Computed values

At the r²SCAN+rVV10 level, the band of the O-H stretch of OH bonded to three Ti (one mode per cell) at the reacting site before the step O-H* + SiMe3(NMe2) → O-SiMe3* + HNMe2 on TiN(111), with a full layer of O in the places of the next N, and H on one O in three (0.9 nm² cell) (remark: not checked against measurements; an idealized termination) shows an infrared intensity (per cell, field normal to the surface) of 44 km/mol. At the r²SCAN ΔSCF on r²SCAN+rVV10 geometries level, a surface O atom (bonded to Zr, and to Al of the adsorbate; accepting an H bond from O; 0.3 Å above the adsorbate-free surface's top heavy atom) beside the adsorbed product of the step O-H* + AlMe2Cl → O-AlMeCl* + CH4 on hydroxylated monoclinic ZrO<sub>2</sub>(-111) surface (4.5 bridging OH/nm²) (areal coverage of 0.75 per square nanometer) (remark: its lab check passed, but had no case like this; the product may have lower forms) shows a core-level O 1s binding energy (from the vacuum level of the adsorbate-free surface, calibrated to one measured line) of 534.09 eV, a core-level O 1s binding-energy shift (relative to the substrate's own line) of -0.57 eV, an initial-state part of the O 1s shift (relative to the substrate's own line) of -0.99 eV and a final-state (screening) part of the O 1s shift (relative to the substrate's own line) of 0.42 eV. According to GGA-PBEsol, N at the Σ19 (331)[1-10] symmetric tilt grain boundary in fcc Cu (one solute atom per 1.11 nm²) (remark: only its sign in r2SCAN was checked against measurements) has a Rice-Wang change in the work of separation per solute atom (negative if embrittling) (solute at its most stable site on either fracture surface) of -0.38 eV. According to HSE, interstitial H near the Si<sub>3</sub>N<sub>4</sub>/Al<sub>0.25</sub>Ga<sub>0.75</sub>N interfaces on both polar faces (interface 2: Si<sub>3</sub>N<sub>4</sub> on N-face Al<sub>0.25</sub>Ga<sub>0.75</sub>N(000-1), distance into amorphous Si<sub>3</sub>N<sub>4</sub>: 0.1 Å, coordination at charge +1: 1 N, at charge -1: 1 Si) (remark: one site in one model; shallow levels aren't counted) has a stable charge with the Fermi level at the VBM of Al0.25Ga0.75N of 1 e and a stable charge with the Fermi level at the CBM of Al0.25Ga0.75N of -1 e. According to GGA-PBEsol, the band of the symmetric Ga-C stretch of CH2 bonded to C and Ga (2 modes per cell) at the reacting site after the step O-H* + GaEt3 → O-GaEt2* + C2H6 on hydroxylated monoclinic HfO2(-111), with 2.3 terminal OH and 2.3 bridging OH per nm² (1.3 nm² cell) (remark: such values missed their lab check in r2SCAN+rVV10; the product may have lower forms; less sure, as it couples to atoms that were held) has a harmonic wavenumber (intensity-weighted mean) of 493 cm-1. According to RPBE, cubic BAs in F-43m, cubic (relaxed shear on the (111) plane in the [11-2] direction at a fixed hydrostatic pressure of −2 GPa, stress and strain measured from equilibrium at that pressure) (remark: not checked against measurements; another distortion may set in much earlier) has an ideal shear strength (first peak of the true stress) of 18.0 GPa and an engineering shear strain at the peak stress of 42 %. According to r²SCAN-D4/SMD//B3LYP-D4, the breaking of the Hf-O bond by HF(aq) in hafnium silicate modeled as the cluster Hf(OSiH<sub>3</sub>)<sub>2</sub>(OH)-OSiH<sub>3</sub> (3 added explicit waters, c(etchant) = 1 mol/L, via initial addition of the new group to the metal) (remark: this method missed its lab check; includes the metal's uptake of water; the metal may hold too few waters; forms with a further bridge, which can be much lower, were left out) has a Gibbs energy of the reactant complex relative to the separated reactants (25 °C) of -58.1 kJ/mol, a Gibbs energy of the first transition state relative to the separated reactants (Hf-F forms, 25 °C) of -13.2 kJ/mol, a Gibbs energy of the first intermediate relative to the separated reactants (with the bond whole and a new group other than water on the metal, 25 °C) of -81.3 kJ/mol, a Gibbs energy of the second transition state relative to the separated reactants (3 H transfers, 25 °C) of -60.0 kJ/mol, a Gibbs energy of the second intermediate relative to the separated reactants (with the bond whole and a new group other than water on the metal, 25 °C) of -51.7 kJ/mol and a Gibbs energy of the third transition state relative to the separated reactants (Hf-O breaks, 25 °C) of -21.3 kJ/mol. At the r²SCAN level, the (100) surface of Si2N2O in Cmc21 (sinoite structure, axes c < b < a, 17.8 Å slab, a cut that shares one atomic plane's atoms between the two sides, with O outermost on both sides, reconstructed in a cell of 7.33 × 7.33 Å at 97°, on one of the slab's two faces, for the N atom 1.26 Å below the outermost atom) (remark: may depend on the slab's thickness; the clean faces are a reconstruction, which may need heat to form; the slab may have begun to change phase, so it may depend on the thickness) shows a Bader charge of -2.29 e and a shortest N-Si distance of 1.749 Å. According to B2GP-PLYP-D3(BJ)//ωB97X-D3(BJ), the YCl<sub>3</sub>⁺ + THF + 2 e⁻ channel of gas-phase electron-impact ionization of YCl<sub>3</sub>(thf) (thf: tetrahydrofuran) (remark: not checked against measurements) has a thermochemical threshold energy at 0 K of 12.31 eV. At the HSE06-D3(BJ)//r²SCAN+rVV10 level, the reaction In-O-H* + TiCl4 → In-O-TiCl3* + HCl (next cycle's ligand exchange; following O-H* + InMe3 → O-InMe2* + CH4 and then O-InMe2* + H2O → O-InMe(OH)* + CH4 and then O-InMe(OH)* + H2O → O-In(OH)2* + CH4; the grafted In is bonded to one O and one OH of the surface) on α-cristobalite SiO2(101) with 4.9 single silanols per nm² (1.63 nm² cell) (remark: other bonds change too; the starting surface has a lower form) shows a theoretical gap of the thin slab with its surface states (at the transition state) of 3.98 eV, a theoretical gap of the thin slab with its surface states (after the step, with any gaseous product gone) of 5.41 eV, a highest occupied level of the slab (after the step, with any gaseous product gone, relative to vacuum) of -9.14 eV and a lowest unoccupied level of the slab (after the step, with any gaseous product gone, relative to vacuum) of -3.74 eV. According to HISS, the Ga-vacancy pair (Ga<sub>Al</sub>–v<sub>O</sub>) in corundum (Al<sub>2</sub>O<sub>3</sub>) (net spin moment: 1 μB for charge +1, 0 μB for charge 0) (remark: one charge is never the lowest (negative U); such barriers missed their lab check, and real ones can be far lower) has a Marcus capture barrier (electron capture at charge +1) of 1.63 eV, a classical capture barrier from the configuration-coordinate curves (hole capture at charge 0) of 0.69 eV and a Marcus capture barrier (hole capture at charge 0) of 0.49 eV. At the harmonic transition-state theory on rev-vdW-DF2 level, dissociation of adsorbed CH<sub>3</sub>CH<sub>2</sub>CH into CH<sub>3</sub>CH<sub>2</sub>C* and H* on Al-terminated ZrAl<sub>3</sub>(110) (D0₂₃ structure) (remark: this method missed its lab check on barriers) shows a log10 of the forward rate constant in s⁻¹ (200 °C) of 2.7, a log10 of the forward rate constant in s⁻¹ (300 °C) of 4.5, a log10 of the forward rate constant in s⁻¹ (400 °C) of 5.9 and a log10 of the backward rate constant in s⁻¹ (300 °C, per site at unit coverages) of 8.0.